According to r2SCAN meta-GGA, a Zn atom (bonded to 4 O; 3.84 Å from the defect) at an O vacancy (charge +2; the missing O was bonded to 2 In and 1 Ga; nearest metals In at 2.1 Å, In at 2.5 Å, Ga at 2.6 Å, Ga at 3.2 Å and Zn at 3.6 Å) in low-density amorphous InGaZnO4 (5.53 g/cm³) (remark: not checked against measurements; a learned potential made the glass; includes a lasting rearrangement of the glass; without the cell's charged background, about 0.2 eV higher per unit of positive charge; with the core hole its sign may differ) has an initial-state ΔBE(Zn 1s) vs. the Zn mean in the defect-free film of -0.24 eV and an initial-state contribution to the Zn 1s binding energy shift, referenced to the same atom with no defect present of 0.02 eV. According to rev-vdW-DF2, Ag_5/h-BN monolayer (unreacted on the surface) (remark: the same calculation in r2SCAN+rVV10 missed its lab check; the program warned about an electronic state) has an energy of the heaped or upright form less the flat-lying form of 0.33 eV. According to r2SCAN meta-GGA, germanium interstitial in amorphous SiO2 (for q = +1, averaged over cells with only the lowest-energy site of each counted) (remark: this method missed its lab check; a learned potential made the glass) has a distance from Ge to its nearest neighbor of 2.15 Å. According to DFT-LDA, a stack of MoS2, MoS2 and WS2 (bottom to top) in AbA BaB CbC stacking (site order bottom to top, uppercase = anion, coherently strained layers) (remark: not checked against measurements) has an Ev vs. top-surface vacuum level of -5.377 eV and an energy of the conduction band bottom with the top-side vacuum level set to zero of -4.393 eV. According to r2SCAN+rVV10, the reaction O-SiH2(NEt2)* + NH2 → O-SiH2(NEtCHMe)* + NH3 (hydrogen abstraction by a radical; following O-H* + SiH2(NEt2)2 → O-SiH2(NEt2)* + HNEt2; the grafted Si is bonded to one O of the surface) on α-cristobalite SiO2(101) with 4.9 single silanols per nm² (1.63 nm² cell) (remark: not checked against measurements; no other adsorption site was searched) has a reactant Ead (negative for exothermic adsorption) of -0.15 eV. At the rev-vdW-DF2 level, MoO2(acac)2 adsorbed on Mo(110) precovered with 9.1 H per nm² (1.75 nm² cell, acac: acetylacetonate) (remark: this method missed its lab check on clean surfaces; an adsorbed state may be short-lived) shows a ΔE_ads relative to the clean surface (positive = weaker adsorption) of 0.40 eV. According to B3LYP-D4/C-PCM with no outer waters, [LaF5]²⁻ in aqueous solution (triangular bipyramid, multiplicity 1) has a minimum La–F bond length of 2.338 Å and a longest La–F bond length of 2.380 Å. According to DD-RSH-CAM, Ta on Ga's site in zinc-blende GaAs in F-43m (remark: spin-orbit coupling matters here, and is left out; less sure for a partly filled d or f shell) has an ε(0/+) − Ev of 0.56 eV and an Ec − ε(0/+) of 1.01 eV. According to scalar-relativistic MP2, an isolated Ca⁰–Ag⁰ atom pair (most stable electronic state found within the spin-unrestricted approach) (remark: unlike r2SCAN's) has a N↑ − N↓ at 0.6 Å separation of 1. At the rev-vdW-DF2 level, *SiFI3 → *SiI3 + *F on TaSi2(10-12) (Si-terminated) (remark: not checked against measurements) shows a reaction energy E_rxn, non-interacting separate adsorbates of -0.93 eV. At the rev-vdW-DF2 level, the reaction C2H5* → CH3* + CH2* on Sc/Si-terminated ScSi(010) (axes c < a < b) (remark: this method missed its lab check) shows an activation barrier relative to the adsorbed reactant of 2.06 eV. At the r2SCAN+rVV10 level, Ti-doped polar orthorhombic Hf0.5Zr0.5O2 (Pca2₁) with Ti on 3.12% of cation sites (stress-free, one Zr16Hf15TiO64 SQS, homogeneous ferroelectric reversal along the tetragonal-mediated path) shows an average anion displacement relative to the cations of 0.570 Å and an effective charge of an anion over its travel of -1.96 e. According to transition-state theory on rev-vdW-DF2//r2SCAN+rVV10, the reaction Ru(tmm)(CO)3 → C7H5O3Ru* + H* (by C-H scission; Ru(tmm)(CO)3 = tricarbonyl(trimethylenemethane)ruthenium) at a full inhibitor layer of acetic acid (bound by AcOH + OH* → C2H3O2* + H2O; 5.7 per nm²) on wz-CoO(0001) with 5.7 bridging OH nm⁻², as a model of the native oxide on cobalt (1.40 nm² supercell, gas pressure 10 Pa) (remark: not checked against measurements; from a constrained structure, not a true saddle; this method nearly closes the oxide's gap; with estimated vibrations) has a log10 of the first-order rate constant for reaction of the adsorbed species, in s⁻¹, at 250 °C of -18.9. According to optB88-vdW on rev-vdW-DF2 geometries, an ordered monolayer of the sulfonic acid C4H10O3S (R-SO3H → RSO3* + H*, R = butyl, H* on a surface anion) on bare anatase TiO2(101) (3.45 molecules per nm², 2 per cell) (remark: this kind of calculation missed its lab check; such changes were mostly too negative) has a ΔWF upon coating (vacuum-level offset, band bending not included) of -1.00 eV. According to RPBE//rev-vdW-DF2, CH2CO on Pt(111) (remark: the same calculation in rev-vdW-DF2 missed its lab check on binding energies) has a harmonic-oscillator adsorption free energy at 10 Pa, 200 °C of 0.23 eV, a harmonic-oscillator adsorption free energy at 10 Pa, 300 °C of 0.50 eV and a harmonic-oscillator adsorption free energy at 10 Pa, 400 °C of 0.76 eV. At the DFT (PBEsol) level, monoclinic HfO2 (P21/c) alloyed with La and Ta at 6.25% and 6.25% of the metal sites, respectively (unstressed, disorder represented by a single Hf28La2Ta2O64 quasirandom cell) (remark: not checked against measurements) shows a tr(ε∞)/3 of 5.02.